α-cristobalite SiO2(101) with 4.9 single silanols per nm², reaction O-Zr(NEtMe)3* + O3 → O-Zr(NEtMe)2(NMeCHMe-OOOH)* (oxidant's insertion; following O-H* + Zr(NEtMe)4 → O-Zr(NEtMe)3* + HNEtMe; the grafted Zr is bonded to one O and one OH of the surface), 1.63 nm² cell by RPBE//r²SCAN+rVV10 (remark: not checked against measurements; a higher saddle may lie on the way; a spin crossing wasn't calculated; an electron probably moves on adsorption; its electronic state is in doubt; one determinant describes ozone poorly; the surface has already gained unpaired spins) -> highest minimum-to-saddle barrier 0.22 eV